When the reaction MoO2Cl2 → MoO2Cl* + Cl* at a full inhibitor layer of 3-hexyne (bound by hexyne → C6H9* + ½ H2; 3.3 per nm²), less one molecule per cell, on bare Mo(110) (1.54 nm² cell) is calculated with r²SCAN+rVV10 (remark: not checked against measurements; other bonds change too), the ΔE, separated reactants → adsorbed products is -4.83 eV. When the reaction CH3C(CH2)CH3* → CH3C(CH2)CH2* + H* on Al-terminated RuAl(100) precovered with 1.9 tmm per nm² (1.07 nm² cell, tmm: trimethylenemethane) is calculated with optB88-vdW//rev-vdW-DF2 (remark: not checked against measurements), the reaction energy E_rxn, non-interacting separate adsorbates is -0.37 eV. When the reaction O-H* + MoOCl4 → O-MoCl4(OH)* on model SiOCH: methylated a-SiO2, 2.8 Si-CH3 nm⁻², 1.4 OH nm⁻² (slab cell with a surface area of 1.45 nm²) is calculated with rev-vdW-DF2//r²SCAN+rVV10 (remark: not checked against measurements; one patch of a glass that a learned potential made; the slab may have a lower form), the ΔE, separated reactants → adsorbed products is 0.08 eV. When CHC(C)C* → CHCC* + C* on Ru(10-15) is calculated with r²SCAN+rVV10//rev-vdW-DF2 (remark: not checked against measurements), the reaction energy E_rxn, non-interacting separate adsorbates is -1.29 eV. We ran r²SCAN+rVV10//rev-vdW-DF2 on the surface reaction SiI2N(CH3)2(ads) → SiIN(CH3)2(ads) + I(ads) on C49-TiSi2(021) with Si termination (lattice parameters a < c < b) (remark: not checked against measurements) and found that its reaction energy E_rxn, non-interacting separate adsorbates is -0.82 eV. When the reaction O-[C3H7Cl2Si]* + Hf(NMe2)4 → O-Hf(NMe2)3* + [C3H7Cl2Si]NMe2* (Hf(NMe2)4 = tetrakis(dimethylamido)hafnium) at a full inhibitor layer of trichloro(propyl)silane (bound by Si(nPr)Cl3 + H* → SiC3H7Cl2* + HCl; 2.5 per nm²), less one molecule per cell, on amorphous HfO2 film surface with an areal OH density of 6.7/nm² (slab cell with a surface area of 1.19 nm²) is calculated with ωB97M-V//r²SCAN+rVV10 (remark: not checked against measurements; one patch of a glass that a learned potential made), the ΔE, separated reactants → adsorbed products is -1.13 eV. When the elementary step AlHCl2* → AlCl2* + H* at the Al/Sc-terminated (111) surface of Al3Sc is calculated with RPBE//rev-vdW-DF2 (remark: this method puts whole depositions too far uphill), the reaction energy E_rxn, non-interacting separate adsorbates is -0.35 eV. We ran r²SCAN+rVV10//rev-vdW-DF2 on adsorbed Si3H8 + adsorbed Cl → adsorbed SiH3SiH2SiH2 + adsorbed HCl on Ru/Si-terminated CsCl-type RuSi(110) (remark: not checked against measurements; an adsorbate has partly split) and found that its reaction energy E_rxn, non-interacting separate adsorbates is 0.97 eV.